Computed values

GGA-PBEsol predicts that Ba5YC6 (C2/m) has a mean distance from the C site to its first shell of neighbours of 2.418 Å.